First-principles data

When Hg3Se2Te (P-3m1) is calculated with PBE (remark: doubtful), the density of states within about 0.2 eV of the Fermi level is 0.482 states/eV per atom. When 2H-VSe2 (P63/mmc) is calculated with LDA, the density of states within about 0.2 eV of the Fermi level is 0.782 states/eV per atom, the spin polarisation near the Fermi level is -17.47 % and the largest spin moment on one atom is 0.483 μB. We ran PBEsol on trigonal MoN3Zr2 (P-3m1, trigonal) (+2% biaxial strain in the (0001) plane) and found that its density of states within about 0.2 eV of the Fermi level is 0.562 states/eV per atom, its energy relative to the unstrained cell is 8.786 meV/atom and its mean in-plane stress, positive in tension is 6.519 GPa. When tetragonal BaO6Zr3 (P4/mmm, tetragonal) is calculated with PBEsol (remark: doubtful: the cells may be in different spin or electronic states, so their differences needn't come from the stated change), the density of states within about 0.2 eV of the Fermi level is 0.532 states/eV per atom. When cubic Si2Sn (Fm-3m, cubic) is calculated with PBE, the density of states within about 0.2 eV of the Fermi level is 0.613 states/eV per atom, the mean Fermi velocity is 10.52 10⁵ m/s and the energy relative to the I-4m2 structure is 598.0 meV/atom. We ran PBEsol on hexagonal PtRu9 (P-6m2, hexagonal) (-1.5% biaxial strain in the (10-10) plane, other dimensions held) and found that its density of states within about 0.2 eV of the Fermi level is 0.816 states/eV per atom, its energy relative to the unstrained cell is 16.21 meV/atom and its mean in-plane stress, positive in tension is -13.40 GPa. When ZnSiP2 (P4/mmm) is calculated with PBEsol, the density of states within about 0.2 eV of the Fermi level is 0.398 states/eV per atom. When tetragonal Au2Sc (I4/mmm, tetragonal) is calculated with r2SCAN, the density of states within about 0.2 eV of the Fermi level is 0.340 states/eV per atom and the mean Fermi velocity is 6.037 10⁵ m/s. When monoclinic Ag2As2S3Te3 (Cm, monoclinic) (+1% biaxial strain in the (001) plane) is calculated with PBEsol, the density of states within about 0.2 eV of the Fermi level is 0.340 states/eV per atom. We ran PBE+D3(BJ) on 1T'-TaTe2 (C2/m) (-2% uniaxial strain along [100]) and found that its density of states within about 0.2 eV of the Fermi level is 0.357 states/eV per atom, its energy relative to the unstrained cell is 2.098 meV/atom and its uniaxial stress, positive in tension is -1.361 GPa. When orthorhombic Ge6Ta2W (C222, orthorhombic) (-1.5% uniaxial strain along [100]) is calculated with PBE, the density of states within about 0.2 eV of the Fermi level is 0.307 states/eV per atom, the energy relative to the unstrained cell is 3.065 meV/atom and the uniaxial stress, positive in tension is -3.917 GPa. We ran LDA on TaNbAl6 (C2/m) and found that its density of states within about 0.2 eV of the Fermi level is 0.133 states/eV per atom. We ran rSCAN on AgAl (R-3m) (+2.4% biaxial strain in the (0001) plane, other dimensions held) and found that its density of states within about 0.2 eV of the Fermi level is 0.324 states/eV per atom and its mean Fermi velocity is 10.77 10⁵ m/s. When trigonal Te2Zr (P-3m1, trigonal) (+1% biaxial strain in the (0001) plane) is calculated with LDA, the density of states within about 0.2 eV of the Fermi level is 0.304 states/eV per atom, the mean Fermi velocity is 5.001 10⁵ m/s, the energy relative to the unstrained cell is 1.537 meV/atom and the mean in-plane stress, positive in tension is 0.904 GPa. We ran revTPSS on rhombohedral FeO3Ti (R3c, rhombohedral) (remark: doubtful) and found that its density of states within about 0.2 eV of the Fermi level is 0.211 states/eV per atom and its spin polarisation near the Fermi level is -100 %. We ran LDA on L10 GaMn (+1% biaxial strain in the (001) plane) and found that its density of states within about 0.2 eV of the Fermi level is 0.479 states/eV per atom, its mean Fermi velocity is 5.022 10⁵ m/s, its spin polarisation near the Fermi level is -29.79 % and its largest spin moment on one atom is 2.663 μB.